With HSE06, we obtain for Hf2Zr2RuRh3 (P1, no. 1) (remark: doubtful: it includes the strain energy of another functional's geometry) a total energy with respect to the Amm2 configuration with 40% unlike-atom pairs of 34.35 meV/atom.